{"formula": "galena (lead sulfide)", "sg": "Fm-3m, cubic", "case": "K_Pb", "xc": "DD-RSH-CAM", "d_min(K–S), q = -1 [Å]": 3.07, "off-center distance of the K dopant, charge state -1 [Å]": 0.00}